DFT results

- InNbS2 (P-6m2): DFT-LDA density of states within about 0.2 eV of the Fermi energy 0.311 states/eV per atom